DFT results

Q: What does PET-OMat-S (machine-learned potential) give for WFe2AuN (P4/mmm) (remark: not the ground state)?
A: The isotropic shear modulus μ (Hill approximation) is 75.35 GPa, the E_VRH is 197.6 GPa, the C11 is 237.6 GPa, the C12 is 150.2 GPa, the C13 is 91.42 GPa and the C33 is 454.9 GPa.

Q: What does PET-OMat-S (machine-learned potential) give for Tl2SnSeTe (P21/m)?
A: The isotropic shear modulus μ (Hill approximation) is 5.99 GPa, the E_VRH is 14.48 GPa, the Poisson's ratio ν_H in the Hill approximation is 0.209, the longitudinal wave speed c_L in a polycrystal is 1.558 km s⁻¹, the speed of sound (shear waves, polycrystal) is 0.945 km s⁻¹ and the elastic Debye temperature θ_D is 93.83 K.

Q: What does SevenNet-l3i5 (machine-learned potential) give for TiNiFe2Ir2Al2 (P-4m2) (remark: not the ground state)?
A: The isotropic shear modulus μ (Hill approximation) is 80.05 GPa, the E_VRH is 215.1 GPa, the C11 is 364.0 GPa, the C12 is 128.3 GPa, the C13 is 195.4 GPa and the C33 is 295.6 GPa.

Q: What does MACE-MPA-0 (machine-learned potential) give for CuNiSn (P-62m)?
A: The isotropic shear modulus μ (Hill approximation) is 17.03 GPa, the E_VRH is 48.68 GPa, the C11 is 158.4 GPa, the C12 is 135.9 GPa, the C13 is 84.79 GPa and the C33 is 131.9 GPa.

Q: What does PET-OMat-S (machine-learned potential) give for Ca6AlGaO2 (Fm-3m)?
A: The isotropic shear modulus μ (Hill approximation) is 34.03 GPa, the E_VRH is 83.44 GPa, the C11 is 80.04 GPa, the C12 is 36.14 GPa, the C44 is 45.65 GPa and the Poisson's ratio ν_H in the Hill approximation is 0.226.

Q: What does SevenNet-0 (machine-learned potential) give for TbPtC2 (Amm2)?
A: The isotropic shear modulus μ (Hill approximation) is 43.29 GPa, the E_VRH is 118.0 GPa, the Poisson's ratio ν_H in the Hill approximation is 0.363, the longitudinal wave speed c_L in a polycrystal is 4.229 km s⁻¹, the speed of sound (shear waves, polycrystal) is 1.960 km s⁻¹ and the elastic Debye temperature θ_D is 273.2 K.

Q: What does MACE-MPA-0 (machine-learned potential) give for BaCaCu4O6 (Pmm2)?
A: The isotropic shear modulus μ (Hill approximation) is 31.64 GPa, the E_VRH is 82.33 GPa, the Poisson's ratio ν_H in the Hill approximation is 0.301, the longitudinal wave speed c_L in a polycrystal is 4.652 km s⁻¹, the speed of sound (shear waves, polycrystal) is 2.481 km s⁻¹ and the elastic Debye temperature θ_D is 340.7 K.

Task: estimate the PET-OMat-S (machine-learned potential) result for LuIrAl (P-62m).
Answer: isotropic shear modulus μ (Hill approximation) 36.86 GPa, E_VRH 100.7 GPa, C11 161.2 GPa, C12 97.25 GPa, C13 111.8 GPa and C33 165.4 GPa